| formula | system | method | remark | result |
|---|---|---|---|---|
| the second transition state in the aqueous cleavage of the Si-O bond of Si(OSiH3)2(CH3)-OSiH3 (a cluster model of a low-k organosilicate) by H2SO4 | 3 further explicit waters, etchant at 1 mol/L, its parts already together, associative path; at this point: Si-O breaks and H transfer | ωB97M-V/SMD//B3LYP-D4 | - | Si-O Wiberg bond order (bond to the leaving group) 0.20; IAO charge on the central Si atom 1.78 e; IAO atomic charge on the departing O atom -0.87 e |
| the first intermediate in the aqueous cleavage of the Si-O bond of Si(OSiH3)(OH)2-OSiH3 (a cluster model of SiO2) by H2O2 (keeping its O-O bond) | 3 further explicit waters, etchant at 1 mol/L, associative path; at this point: adduct | ωB97M-V/SMD//B3LYP-D4 | - | Si-O Wiberg bond order (bond to the leaving group) 0.58; IAO charge on the central Si atom 1.86 e; IAO atomic charge on the departing O atom -1.03 e |
| first transition state in the aqueous cleavage of the Si-O bond of Si(OSiH3)2(OH)-OSiH3 (a cluster model of SiO2) by OH⁻ with N(CH3)4⁺ | 3 further explicit waters, etchant at 1 mol/L, its parts already together, associative path; at this point: Si-O forms and H transfer | ωB97M-V/SMD//B3LYP-D4 | - | Si-O Wiberg bond order (bond to the leaving group) 0.65; IAO charge on the central Si atom 1.88 e; IAO atomic charge on the departing O atom -1.02 e; WBI(Si–O, forming) 0.19 |
| intermediate in the aqueous cleavage of the Si-O bond of Si(OH)2(O⁻)-OSiH3 (a cluster model of SiO2 in an alkali) by OH⁻ | 3 further explicit waters, etchant at 1 mol/L, associative path; at this point: adduct | ωB97M-V/SMD//B3LYP-D4 | continuum solvation is poor at so high a charge | Si-O Wiberg bond order (bond to the leaving group) 0.46; IAO charge on the central Si atom 1.81 e; IAO atomic charge on the departing O atom -1.06 e |